BaCaMgCd6P6 (P312) / r2SCAN meta-GGA / r2SCAN bandgap divided by the mean electron effective mass: 3.5 eV/mₑ